DFT results

## excess Be atom dissolved in fluorosilicate glass (SiOF) at 7% F, in charge state 0, mean value across supercells
r²SCAN+rVV10 on r²SCAN geometries results
remark: not checked against measurements; the glass is a bond-switching model; charge or spin leaves the guest in some cells; a lower path may be missing
barrier to migrate 10 Å from its lowest site: 3.59 eV

## extra W atom in organosilicate low-k glass (SiCOH) with one methyl group bonded to each Si, in charge state +1, mean value across supercells
DFT (r2SCAN) results
remark: not checked against measurements; the glass is a bond-switching model; a saddle is unconfirmed; a lower path may be missing
barrier to migrate 10 Å from its lowest site: 4.95 eV

## an extra Ta atom in organosilicate glass (SiCOH) with CH2 as a quarter of its bridges, charge 0, mean over cells
DD-PBE0 on r²SCAN geometries results
remark: not checked against measurements; the glass is a bond-switching model; a lower path may be missing
barrier to migrate 10 Å from its lowest site: 3.68 eV